When an In atom (bonded to 6 O at 2.06 to 2.32 Å) in amorphous In-Ga-Zn-O (In:Ga:Zn = 2:2:1) (quenched, defect-free, sample ID 3) is calculated with HSE06 on r2SCAN geometries (remark: such values missed their lab check, which had only other elements; a learned potential made the glass), the ¹¹⁵In quadrupolar coupling constant C_Q is -279 MHz.